We ran DFT (PBEsol) on the band of the torsion of OH bonded to Si (one mode per cell) at the reacting site after the step O-Ru(C5H5)* + H2O + H2O → O-Ru(OH)* + CpH + H2O (earlier: RuCp2 binds at O-H and loses Cp as CpH) on α-cristobalite SiO2(101) slab bearing 4.9 single silanols (≡Si-OH) per square nanometer of surface (A_cell = 1.6 nm²) (remark: not checked against measurements; the product may have lower forms) and found that its infrared band strength per cell for out-of-plane polarisation is 1.6 km/mol.